Computed values

Crystal & Case & Method & Remark & Result \\
\hline
shorted MFM capacitor with a Pca21 HfO$_2$(001) ferroelectric layer and LaNiO$_3$(001) electrodes (LaO termination) & 8 cation planes thick, cubic perovskite LaNiO3 strained to fit the film, abrupt single-domain model, polarization counted from cubic fluorite & PBEsol with a finer k-mesh on r²SCAN+rVV10 geometries & the same calculation in HSE06 missed its lab check; the electrode is strained by up to 6.6%; an electrode reconstructed & φ$_{Bn}$ at the interface where P points from the electrode into the film 3.01 eV; conduction-band offset from the electrode Fermi level (P toward the interface) 2.74 eV; E$_F$ − E$_V$ at the interface that the polarisation points away from 1.33 eV; hole injection barrier at the electrode to which the polarization points 1.60 eV \\
two-atom system of uncharged Se and Ba in free space & lowest-energy state found, with respect to the isolated atoms & scalar-relativistic LDA & not checked against measurements & interaction energy at a separation of 0.7 Å 912.5 eV; interaction energy at a separation of 0.8 Å 550.8 eV; interaction energy at a separation of 0.9 Å 345.7 eV; interaction energy at a separation of 1 Å 226.7 eV; interaction energy at a separation of 1.1 Å 152.8 eV; interaction energy at a separation of 1.2 Å 104.2 eV \\
bare W(110) versus amorphous Si3N4 with 4.3 NH2 and 4.3 NH per nm² & initial uptake of tetrakis(tert-butoxo)hafnium after the inhibitor (dimethylamino)trimethylsilane (100 Pa; a full layer wherever it stays), precursor at 10 Pa & transition-state theory on optB88-vdW//r²SCAN+rVV10 (no better than guessing on published processes) & r2SCAN+rVV10 missed its lab check on sticking probabilities; first steps on ideal surfaces, not a film's selectivity; one patch of a glass that a learned potential made; the slab has a lower form; this approach missed its lab check on selectivity; uptake on W(110) may be too high & log10 of the ratio of the uptake rate on W(110) to that on Si$_3$N$_4$ at 150 °C -19.8; log10 of the ratio of the uptake rate on W(110) to that on Si$_3$N$_4$ at 250 °C -17.9; log10 of the ratio of the uptake rate on W(110) to that on Si$_3$N$_4$ at 350 °C -15.3 \\
adsorbate-free Ru (0001) facet & C atom (bonded to 3 H and C) of intact adsorbed BuSH, coverage 0.99 × 10¹⁴ cm⁻² & r²SCAN on r²SCAN+rVV10 geometries & at best metastable, as a reacted form is lower & ground-state QTAIM charge of C 0.07 e \\
gaseous NiCpF⁺ & doublet, cation of: (cyclopentadienyl)fluoronickel & B2GP-PLYP-D3(BJ)//ωB97X-D3(BJ) & - & change in electronic energy from doublet to quartet 0.42 eV \\
BO* dissociation to B* and O* on the Al-terminated θ-CuAl$_2$(001) surface & - & r²SCAN+rVV10//rev-vdW-DF2 & not checked against measurements & reaction energy for separately adsorbed reactants and products -0.74 eV \\
non-crystalline InGaZnO$_4$ & Ga atom (bonded to 5 O; to 4 O without the defect; 2.25 Å from the defect) at interstitial H (charge -1; as a hydroxyl; nearest metals Ga at 2.2 Å, Zn at 2.4 Å, Ga at 2.4 Å, In at 2.9 Å and Ga at 3.0 Å) & HSE06 on r²SCAN geometries & such values missed their lab check; a learned potential made the glass; metals trap two of the electrons, and in HSE06 such forms are almost never as stable as charge +1; includes a lasting rearrangement of the glass & ⁷¹Ga quadrupolar coupling constant C_Q 17.6 MHz \\
m-ZrO$_2$ & substitutional As on the O site, Wyckoff position 4e, coordinated by 3 Zr and 1 O at an average distance of 2.21 Å & DD-RSH-CAM & - & d$_{min}$(As–Zr), q = -1 2.48 Å; off-centre displacement of the As atom at charge -1 1.03 Å \\